Zr4Ta4Se3S (space group I4mm)
functional: r2SCAN+D3(BJ)
volume: 19.5 Å³ per atom

N$_2$OTi$_2$ (space group #12)
functional: HSE06
volume: 10.8 Å³ per atom

Cd$_2$MgS$_2$Se$_2$Zn (space group #6)
functional: SCAN+rVV10
volume: 24.4 Å³ per atom

Rb4HClBr2 (space group P2/m), -3% uniaxial strain along [001]
functional: SOGGA
volume: 35.3 Å³ per atom